the gas-phase dissociative ionization e⁻ + AsH2(hmds) → AsH(hmds)⁺ + H + 2 e⁻, hmds: bis(trimethylsilyl)amido; B2GP-PLYP-D3(BJ)//ωB97X-D3(BJ) (remark: not checked against measurements); minimum energy thermochemically required for the reaction at 0 K 9.34 eV
gas-phase dissociative electron attachment e⁻ + SeMe(tBu) → Se(tBu)⁻ + CH3; ωB97M-V//ωB97X-D3(BJ) (remark: not checked against measurements); minimum energy thermochemically required for the reaction at 0 K 0.79 eV
gas-phase dissociative ionization e⁻ + CF3CHFCF3 → i-C3F7⁺ + H + 2 e⁻, parent molecule: 1,1,1,2,3,3,3-heptafluoropropane; CCSD(T)//ωB97X-D3(BJ); minimum energy thermochemically required for the reaction at 0 K 14.41 eV
gas-phase dissociative ionization e⁻ + V(NHMe)4 → V(NHMe)3⁺ + NHMe + 2 e⁻; ωB97M-V//ωB97X-D3(BJ) (remark: not checked against measurements); minimum energy thermochemically required for the reaction at 0 K 9.39 eV
gas-phase dissociative ionization e⁻ + ScCp2Br → ScCp2⁺ + Br + 2 e⁻; r2SCAN-D4//ωB97X-D3(BJ) (remark: not checked against measurements); minimum energy thermochemically required for the reaction at 0 K 9.61 eV
gas-phase ion-pair formation e⁻ + AlCl2(hmds) → AlCl(hmds)⁺ (rearranged) + Cl⁻ + e⁻, hmds: bis(trimethylsilyl)amido; ωB97M-V//ωB97X-D3(BJ) (remark: not checked against measurements); minimum energy thermochemically required for the reaction at 0 K 7.46 eV
gas-phase dissociative ionization e⁻ + CuF(hfac) → Cu(hfac)⁺ + F + 2 e⁻, hfac: hexafluoroacetylacetonato; r2SCAN-D4//ωB97X-D3(BJ) (remark: not checked against measurements); minimum energy thermochemically required for the reaction at 0 K 12.45 eV
the gas-phase ion-pair formation e⁻ + Rh(acac) → Rh⁺ + acac⁻ + e⁻, acac: acetylacetonato; CCSD(T)//ωB97X-D3(BJ) (remark: not checked against measurements; a ground state's spin is unsure; an atom's spin-orbit lowering may be too small); minimum energy thermochemically required for the reaction at 0 K 8.03 eV
gas-phase dissociative ionization e⁻ + CoH(chd) → CoH⁺ + chd + 2 e⁻, chd: 1,3-cyclohexadiene; CCSD(T)//ωB97X-D3(BJ) (remark: not checked against measurements; a large triples correction; spin-contaminated); minimum energy thermochemically required for the reaction at 0 K 9.90 eV
gas-phase dissociative ionization e⁻ + Nb(NtBu)Br → Nb(NtBu) + Br⁺ + 2 e⁻; CCSD(T)//ωB97X-D3(BJ) (remark: not checked against measurements; some of this molecule's thresholds have a large triples correction); minimum energy thermochemically required for the reaction at 0 K 15.80 eV
gas-phase dissociative ionization e⁻ + CrO2(OiPr)2 → CrO2(OiPr)⁺ (rearranged) + OiPr + 2 e⁻; ωB97M-V//ωB97X-D3(BJ) (remark: not checked against measurements); minimum energy thermochemically required for the reaction at 0 K 11.13 eV
gas-phase dissociative ionization e⁻ + V(NtBu)H3 → VH3 + NtBu⁺ (rearranged) + 2 e⁻; CCSD(T)//ωB97X-D3(BJ) (remark: not checked against measurements; some of this molecule's thresholds have a large triples correction); minimum energy thermochemically required for the reaction at 0 K 11.12 eV